| compound | case | theory | remark | ΔG of reaction (25 °C) [kJ/mol] |
|---|---|---|---|---|
| the aqueous reaction H3PO4 + Zn(OH)(OGa(OH)2(H2O))(H2O)2 → Zn(OH)(OP(O)(OH)2)(H2O)2 + Ga(OH)3(H2O) | undissociated molecules at 1 mol/L in pure water, no explicit solvent | PBE0-D3(BJ)/SMD//B3LYP-D4 | checked against only a few measurements | -5.7 |